{"compound": "cubic InAs", "space_group": "No. 216", "system": "Li substitutional on In, charge -2", "method": "DFT (PBEsol)", "remark": "the host's gap nearly or wholly closes in this functional", "stretching force constant between Li and As (the 4 nearest As) [eV/Å²]": 2.6}